Computed values

crystal  symmetry  system  method  work function [eV]
tungsten iridium oxide WIrO4  No. 65  (010) face, 10.0 Å thick layer  r2SCAN  4.62
barium platinum silicide BaPtSi3  No. 107  (100) face, 6.6 Å thick layer  WC  3.38